Simulation summary

PdSO4 (space group P4_2/m, tetragonal), at a temperature of 300 K
functional: DFT-r2SCAN
κ_ph: 14 W m⁻¹ K⁻¹
isotopically pure lattice thermal conductivity: 15 W m⁻¹ K⁻¹
κ_ph with boundary scattering for 100 nm grains: 8.9 W m⁻¹ K⁻¹
phonon thermal diffusivity: 7.3 mm²/s
constant-volume heat capacity: 1.94 MJ/(m³ K)
heat-capacity-weighted anharmonic phonon linewidth as a percentage of frequency: 1.0

CdIn4As4Se (space group R3m, rhombohedral), at a temperature of 600 K
functional: r²SCAN+rVV10
κ_ph: 4.0 W m⁻¹ K⁻¹
isotopically pure lattice thermal conductivity: 4.0 W m⁻¹ K⁻¹
κ_ph with boundary scattering for 100 nm grains: 2.3 W m⁻¹ K⁻¹
phonon thermal diffusivity: 2.8 mm²/s
constant-volume heat capacity: 1.45 MJ/(m³ K)
heat-capacity-weighted anharmonic phonon linewidth as a percentage of frequency: 3.2

Ba3Sc2O6 (space group I4/mmm, tetragonal), at a temperature of 300 K
functional: DFT-r2SCAN
κ_ph: 4.5 W m⁻¹ K⁻¹
isotopically pure lattice thermal conductivity: 4.5 W m⁻¹ K⁻¹
κ_ph with boundary scattering for 100 nm grains: 3.3 W m⁻¹ K⁻¹
phonon thermal diffusivity: 2.1 mm²/s
constant-volume heat capacity: 2.10 MJ/(m³ K)
heat-capacity-weighted anharmonic phonon linewidth as a percentage of frequency: 2.6

In4GeS4 (space group Pa-3, cubic), at a temperature of 600 K
functional: DFT-r2SCAN
κ_ph: 2.0 W m⁻¹ K⁻¹
isotopically pure lattice thermal conductivity: 2.0 W m⁻¹ K⁻¹
κ_ph with boundary scattering for 100 nm grains: 1.0 W m⁻¹ K⁻¹
phonon thermal diffusivity: 1.3 mm²/s
constant-volume heat capacity: 1.57 MJ/(m³ K)
heat-capacity-weighted anharmonic phonon linewidth as a percentage of frequency: 2.5

BaHfN2 (space group P4/nmm, tetragonal), at a temperature of 600 K
functional: DFT-r2SCAN
lattice thermal conductivity (κ_l) along [100]: 3.7 W m⁻¹ K⁻¹
lattice contribution to the b-axis thermal conductivity: 3.7 W m⁻¹ K⁻¹
lattice thermal conductivity along [001]: 2.2 W m⁻¹ K⁻¹

Al2Se3 (space group Cc, monoclinic), at a temperature of 600 K
functional: DFT-r2SCAN
κ_ph: 2.4 W m⁻¹ K⁻¹
isotopically pure lattice thermal conductivity: 2.5 W m⁻¹ K⁻¹
κ_ph with boundary scattering for 100 nm grains: 1.6 W m⁻¹ K⁻¹
phonon thermal diffusivity: 1.5 mm²/s
constant-volume heat capacity: 1.59 MJ/(m³ K)
heat-capacity-weighted anharmonic phonon linewidth as a percentage of frequency: 2.3

InAsO4 (space group Pnma, orthorhombic), at a temperature of 600 K
functional: DFT-r2SCAN
κ_ph: 2.5 W m⁻¹ K⁻¹
isotopically pure lattice thermal conductivity: 2.5 W m⁻¹ K⁻¹
κ_ph with boundary scattering for 100 nm grains: 2.0 W m⁻¹ K⁻¹
phonon thermal diffusivity: 0.89 mm²/s
constant-volume heat capacity: 2.80 MJ/(m³ K)
heat-capacity-weighted anharmonic phonon linewidth as a percentage of frequency: 5.1

rhombohedral Bi2Te3, at a temperature of 300 K
functional: r²SCAN+rVV10
κ_ph: 1.7 W m⁻¹ K⁻¹
isotopically pure lattice thermal conductivity: 1.7 W m⁻¹ K⁻¹
κ_ph with boundary scattering for 100 nm grains: 1.2 W m⁻¹ K⁻¹
phonon thermal diffusivity: 1.5 mm²/s
constant-volume heat capacity: 1.16 MJ/(m³ K)
heat-capacity-weighted anharmonic phonon linewidth as a percentage of frequency: 2.1
lab value: thermal conductivity = 1.5 W/(m K)